Computed values

GGA-PBEsol predicts that Li4NH in I41/a, no. 88 (-2% biaxial strain in the (100) plane) has a static relative permittivity of 11.0.

PET-OMat-S+D3(BJ) (machine-learned potential) gives InP (+2% biaxial strain in the (001) plane) a strain energy per atom of 4.900 meV atom⁻¹ and a mean in-plane stress (negative in compression) of 1.541 GPa.

GFN1-xTB (tight binding) gives In3GaP4 in R3m (-0.8% biaxial strain in the (0001) plane) a strain energy per atom of 1.283 meV atom⁻¹ and a mean in-plane stress (negative in compression) of -1.020 GPa.

EAM (force field) gives Al5PtW2 in P4/mmm, no. 123 a wavenumber of the lowest-lying optical phonon at the Brillouin zone centre (negative if imaginary) of 60.12 cm-1.

GGA-PBE predicts that HfCoO3 in R3c, no. 161 has a heat of formation of -2.35 eV/atom.

LAK predicts that Fe2Li2PAs in P4mm, no. 99 (spins alternating (100) planes) (remark: doubtful: it includes the strain energy of another functional's geometry) has an E − E_FM (reference started ferromagnetic) of -160.8 meV per Fe atom.

GW (G0W0@PBE) gives CdSnMgO3 in P4mm (at 4 GPa) a calculated minimum direct band gap of 2.050 eV.

GGA-PBE predicts that ScBiO3 in R3c has a heat of formation of -2.37 eV/atom.

PET-MAD-S 1.6 (machine-learned potential) gives Au a G_Hill of 22.07 GPa, a Hill-averaged Young's modulus of 62.33 GPa, an elastic stiffness constant C11 of 140.4 GPa, an elastic stiffness constant C12 of 106.7 GPa, an elastic stiffness constant C44 of 26.44 GPa and an isotropic Poisson ratio (VRH) of 0.412. When it is measured, the shear modulus is 28.5 GPa (polycrystal, hard drawn), the Young's modulus is 80 GPa (fcc, 298 K), the C11 is 186 GPa (fcc, single crystal, 298 K), the C12 is 157 GPa (fcc), the C44 is 42 GPa (cubic, single crystal, 296.5 K) and the Poisson's ratio is 0.44 (293 K).

GGA-PBE gives LiBr in P63/mmc (-3% biaxial strain in the (10-10) plane, other dimensions held) a calculated band gap of 5.16 eV. Experiment gives unstrained LiBr (rock salt, Fm-3m) a band gap of 7.6 eV (mostly low-temperature values).

GGA-PBE gives Sn2CuAg5 in Pm, no. 6 a calculated band gap of 0.00 eV.

CHGNet 0.3.0+D3(BJ) (machine-learned potential) predicts that PI3 in R-3, no. 148 (at 8 GPa) has a cell volume per atom of 26.8 Å³/atom.

rev-vdW-DF2 gives P2O3 in Fd-3m, no. 227 an effective mass of electrons of 2.95 m_e.

rev-vdW-DF2 gives KNbO3 in Pm-3m (-2.4% uniaxial strain along [111]) (remark: doubtful) a harmonic average of the effective mass of holes over crystal directions of 1.487 m_e.

r2SCAN+SOC gives BiSbO4 in Cmmm (+1.6% biaxial strain in the (001) plane) a harmonic average of the effective mass of holes over crystal directions of 0.716 m_e.

EAM (force field) predicts that Al6WTi in P4/mmm, no. 123 (remark: doubtful: it relaxed to a cell whose proportions differ from the given one's by over 8%; without LO-TO splitting) has a highest optical phonon frequency at Γ of 286 cm-1.